According to MACE-MPA-0 (machine-learned potential), AuInTe2 (space group P3m1) has a lowest ω$_{opt}$(Γ) (< 0 if imaginary) of 24.25 1/cm.

According to PET-OMat-S (machine-learned potential), TiPt2PdSi4 (space group Pm) has a lowest ω$_{opt}$(Γ) (< 0 if imaginary) of 74.54 1/cm.

According to GGA-PBEsol, BeZnSe$_2$ (space group R3m, #160) has a lowest ω$_{opt}$(Γ) (< 0 if imaginary) of 70.09 1/cm, a mean clamped-ion dielectric constant of 6.671, a long-wavelength refractive index n$_∞$ averaged over polarisation directions of 2.583 and a refractive index difference n$_e$ − n$_o$ of 0.030.

At the MACE-MPA-0 (machine-learned potential) level, BaSnO2Cl2 (space group P4mm) shows a lowest ω$_{opt}$(Γ) (< 0 if imaginary) of -98.94 1/cm.

At the EAM (force field) level, TaNi$_2$ (space group I4/mmm, #139) (P = 10 GPa) (remark: doubtful: it relaxed to a cell whose proportions differ from the given one's by over 8%) shows a lowest ω$_{opt}$(Γ) (< 0 if imaginary) of 187.9 1/cm.

According to PET-OMat-S (machine-learned potential), Mo4PtNi3 (space group P4/mmm) has a lowest ω$_{opt}$(Γ) (< 0 if imaginary) of 110.2 1/cm.

At the PET-OMat-S+D3(BJ) (machine-learned potential) level, HfZr2S5Se (space group P3m1) shows a lowest ω$_{opt}$(Γ) (< 0 if imaginary) of 26.12 1/cm.

At the SevenNet-0 (machine-learned potential) level, KGaF4 (space group I4/mcm) shows a lowest ω$_{opt}$(Γ) (< 0 if imaginary) of -96.71 1/cm.

According to PET-OMat-S+D3(BJ) (machine-learned potential), In$_3$As$_2$Sb (space group P1, #1) has a lowest ω$_{opt}$(Γ) (< 0 if imaginary) of 28.49 1/cm.

At the GGA-PBEsol level, TaNbW$_2$ (space group P2/m, #10) shows a lowest ω$_{opt}$(Γ) (< 0 if imaginary) of 140.5 1/cm.

At the GGA-PBE level, CsSe$_2$O$_6$ (space group Fd$\bar{3}$m, #227) (remark: doubtful) shows a lowest ω$_{opt}$(Γ) (< 0 if imaginary) of -126.3 1/cm.

At the GGA-PBE level, CsO (space group Immm, #71) (P = 2 GPa) shows a lowest ω$_{opt}$(Γ) (< 0 if imaginary) of 70.92 1/cm.

According to SevenNet-l3i5 (machine-learned potential), ZnIn$_2$GeO$_6$ (space group R$\bar{3}$, #148) has a lowest ω$_{opt}$(Γ) (< 0 if imaginary) of 104.0 1/cm.

According to CHGNet 0.3.0 (machine-learned potential), TiO$_2$ (space group P4$_2$/nmc, #137) has a lowest ω$_{opt}$(Γ) (< 0 if imaginary) of 134.1 1/cm.

According to PBE+D3(BJ), In$_2$SeS (space group Pm, #6) (-3% strain along [100], no Poisson relaxation) has a lowest ω$_{opt}$(Γ) (< 0 if imaginary) of 40.72 1/cm.

According to PET-OMat-S+D3(BJ) (machine-learned potential), γ-InSe (space group R3m, #160) (+1% axial strain in the [0001] direction) has a lowest ω$_{opt}$(Γ) (< 0 if imaginary) of 37.61 1/cm.

At the PET-MAD-S 1.6+D3(BJ) (machine-learned potential) level, BaCaTi$_2$O$_6$ (space group P4/mmm, #123) (biaxially strained by +1.5% in the (001) plane) shows a lowest ω$_{opt}$(Γ) (< 0 if imaginary) of -189.7 1/cm.

At the PET-OMat-S (machine-learned potential) level, BaFe$_2$SnO$_6$ (space group R32, #155) shows a lowest ω$_{opt}$(Γ) (< 0 if imaginary) of -194.5 1/cm.

At the PET-OMat-S (machine-learned potential) level, Ag5PdSn2 (space group Pm) shows a lowest ω$_{opt}$(Γ) (< 0 if imaginary) of 59.59 1/cm.

According to SevenNet-0 (machine-learned potential), GeBiSbS4 (space group I-4m2) has a lowest ω$_{opt}$(Γ) (< 0 if imaginary) of -201.6 1/cm.

According to PET-OMat-S (machine-learned potential), B2 TiRu (space group Pm$\bar{3}$m, #221) (-1.2% axial strain in the [110] direction) has a lowest ω$_{opt}$(Γ) (< 0 if imaginary) of 212.2 1/cm.

According to RPBE+D3, wurtzite AlSb (-2.25% strain along [0001], no Poisson relaxation) has a lowest ω$_{opt}$(Γ) (< 0 if imaginary) of 42.15 1/cm.

According to PET-MAD-S 1.6 (machine-learned potential), TiSiO4 (space group Cmmm) (+1.5% biaxial strain in the (001) plane) has a lowest ω$_{opt}$(Γ) (< 0 if imaginary) of 85.34 1/cm.

According to GGA-PBE, LiCoF$_4$ (space group P2$_1$/c, #14) (remark: not the ground state) has a lowest ω$_{opt}$(Γ) (< 0 if imaginary) of 60.14 1/cm.